| Crystal | Space group | Case | Functional | E_surf [J m⁻²] |
|---|---|---|---|---|
| Os4LaCsP4 | P4/mmm | (001) facet | DFT (PBE) | 0.26 |
| Sn4Zr5 | P6_3/mcm | (10-11) facet | r2SCAN meta-GGA | 1.53 |